DFT results

orthorhombic Sc3Pt5 (Cmmm) by DFT (r2SCAN) => small-sphere absorption in water over the 400–700 nm range 15 μm²/μm³, small-sphere absorption in water over the 700–1350 nm range 4.9 μm²/μm³